crystal  system  theory  ionization energy [eV]
1T-hafnium(IV) selenide  two-dimensional crystal, number of layers: 5  rev-vdW-DF2  5.7